First-principles data

crystal & space group & case & method & remark & result \\
\hline
OH-terminated amorphous SiO2 (4.1 OH nm⁻²) & - & band of the O-H stretch of hydrogen-bonded OH bonded to Si (the lower in wavenumber of 2 such; one mode per cell) at the reacting site after the step (O)2Hf(NEtMe)2* + H2O → (O)2Hf(NEtMe)(OH)* + HNEtMe (earlier: Hf(NEtMe)4 binds at O-H and loses NEtMe as HNEtMe, then the grafted group loses NEtMe as HNEtMe to another O-H), cell area 1.5 nm² & DFT-PBEsol & such values missed their lab check in r2SCAN+rVV10; one small patch, and a learned potential made the glass; the product may have lower forms & harmonic normal-mode frequency 3084 1/cm \\
polar orthorhombic HfO2 & Pca21 & Si–O defect pair (Si(Hf)–O(i)), charge +2, at a 3-fold site of O, C1 symmetry, local vibrational mode: the 2nd highest of 4 & DFT-r2SCAN & its lab check passed, but had no case like this & mode frequency (harmonic) 889 1/cm; ω_harm (defect ²⁸Si → ³⁰Si) 879 1/cm; ¹⁸O-labelled mode wavenumber in the harmonic approximation (label replacing one ¹⁶O at 1.66 Å from the Si of the defect) 879 1/cm \\
bare iridium (111) substrate & - & band of the Ir-H stretch of IrH bonded to 9 Ir and Si (one mode per cell) at the reacting site after the step SiH2Cl* → SiH2* + Cl* (earlier: SiH2Cl2 dissociates at its bond to Cl), cell area 1.0 nm² & rev-vdW-DF2 & such values missed their lab check in r2SCAN+rVV10; one H had left the Si atom beforehand, which the equation doesn't show; the product may have lower forms & harmonic normal-mode frequency 2096 1/cm \\
4H-SiC & P63mc & O–O defect pair (O(C)–O(C)), 4H polytype, charge -1, C1 symmetry, local vibrational mode: the only one found about its light atoms, in a phonon gap & PBEsol at r2SCAN's lattice & its lab check passed, but had no case like this & mode frequency (harmonic) 678 1/cm \\
Si(001)-(2×1) surface terminated with hydrogen except at the reaction site & - & band of the antisymmetric Si-C stretch of C bonded to four Si (mixed with the Si-Cl stretch of Cl bonded to Si; the lower in wavenumber of 2 such; one mode per cell) at the reacting site after the step SiH2Cl2(g) → SiH2Cl* + Cl* (at the two atoms of one dimer (bare Si and bare C)), cell area 2.4 nm² & rev-vdW-DF2 & the product may have lower forms & harmonic normal-mode frequency 571 1/cm \\
bare Co(0001) & - & band of the symmetric Co-Mo stretch of Mo bonded to Cl, four Co and two O (mixed with the motion of the slab's own bonds; one mode per cell) at the reacting site after the step MoO2Cl2 → MoO2Cl* + Cl*, 0.8 nm² cell & r2SCAN+rVV10 & such values missed their lab check in r2SCAN+rVV10; the product may have lower forms; less sure, as it couples to atoms that were held & harmonic normal-mode frequency 306 1/cm \\
beta-Ga2O3 & C2/m & Be–S defect pair (Be(Ga)–S(O)), charge +1, at a 4-fold site of Ga and a 3-fold site of O, C1 symmetry, local vibrational mode: the only one & RPBE at r2SCAN's lattice & its lab check passed, but had no case like this; may lie within the host's longitudinal optical band & mode frequency (harmonic) 860 1/cm \\
cubic Y2O3 & Ia-3 & Al–vacancy defect pair (Al(Y)–Vac(O)), charge -2, C1 symmetry, local vibrational mode: the highest of 2, mainly a stretch of O-Al & HSE06 at r2SCAN's lattice & its lab check passed, but had no case like this; may lie within the host's longitudinal optical band & mode frequency (harmonic) 647 1/cm \\